With DFT (r2SCAN), we obtain for Ca₄Hf₄O₁₁ (space group Pm) a compression modulus of 148 GPa.
With DFT (r2SCAN), we obtain for YRu₂Si₂ (space group I4/mmm) a compression modulus of 160 GPa.
With r²SCAN+U, we obtain for SrLaNiRuO₆ (space group Pc) a compression modulus of 161 GPa.
Calculations on Li₃Mg₄Ga (space group R3̄m) with r²SCAN+rVV10 yield a compression modulus of 35 GPa.
Calculations on Ca6Mg2N (space group Fm-3m) with DFT (r2SCAN) yield a compression modulus of 28 GPa.
With DFT-PBEsol, we obtain for Tb₅Ga₂Bi₂ (space group Cmce) a compression modulus of 64 GPa.
Calculations on K₃Nb₈O₂₁ (space group P6₃/mcm) with DFT (r2SCAN) yield a compression modulus of 118 GPa.
Calculations on Sc2GaTe (space group Cmcm) with DFT (r2SCAN) yield a compression modulus of 68 GPa.
Calculations on BaCu₂As₂ (space group I4/mmm) with DFT (r2SCAN) yield a compression modulus of 63 GPa.
With r²SCAN+rVV10, we obtain for Hf₄CN (space group Cmmm) a compression modulus of 198 GPa.
With DFT (r2SCAN), we obtain for ZrPd₇ (space group P4/mmm) a compression modulus of 183 GPa.
Calculations on Na₂HgSnS₄ (space group I4̄) with DFT (r2SCAN) yield a compression modulus of 31 GPa.
Calculations on Ca₂TiSnO₆ (space group P2₁/c) with DFT (r2SCAN) yield a compression modulus of 178 GPa.
With DFT (r2SCAN), we obtain for Ni₂CoO₄ spinel (space group Fd3̄m) a compression modulus of 211 GPa.
Calculations on Nb₄SiTe₄ (space group Pbam) with DFT-PBEsol yield a compression modulus of 25 GPa.
Calculations on DyLu₂Co₉ (space group R3̄m) with DFT-PBEsol yield a compression modulus of 161 GPa.
With DFT (r2SCAN), we obtain for V4GaC3 (space group P63/mmc) a compression modulus of 237 GPa.
Calculations on HgNb₆Te₈ (space group P3̄) with r²SCAN+rVV10 yield a compression modulus of 71 GPa.
With r²SCAN+rVV10, we obtain for YSi₃ (space group I4/mmm) a compression modulus of 95 GPa.
Calculations on In₂BiP (space group I4̄2d) with r²SCAN+rVV10 yield a compression modulus of 51 GPa.
Calculations on ZnIn₂SnO₆ (space group Ibca) with DFT (r2SCAN) yield a compression modulus of 166 GPa.
With r²SCAN+rVV10, we obtain for low quartz (silicon dioxide) a compression modulus of 43 GPa. When it is measured, the bulk modulus is 39 GPa (quartz, 298 K).
Calculations on CaNb₂O₄ (space group Pbcn) with DFT (r2SCAN) yield a compression modulus of 160 GPa.
Calculations on Hf2Mn3Ir (space group R-3m) with DFT (r2SCAN) yield a compression modulus of 140 GPa.
With DFT (r2SCAN), we obtain for Fe₈In₂Si (space group C2/m) a compression modulus of 142 GPa.
With r²SCAN+rVV10, we obtain for Al2SiTe (space group I-42d) a compression modulus of 60 GPa.
With r²SCAN+rVV10, we obtain for V3Mn4Al (space group Im-3m) a compression modulus of 106 GPa.
Calculations on ferrous selenate (space group Cmcm) with r²SCAN+U yield a compression modulus of 66 GPa.
Calculations on Sr3Cu4As4 (space group P-3m1) with DFT (r2SCAN) yield a compression modulus of 67 GPa.
Calculations on CeIrPt₂B (space group P4mm) with DFT (r2SCAN) yield a compression modulus of 206 GPa.
Calculations on YNiAg (space group Cmcm) with DFT (r2SCAN) yield a compression modulus of 88 GPa.
With DFT (r2SCAN), we obtain for Mg₅VRh₆ (space group Cmmm) a compression modulus of 141 GPa.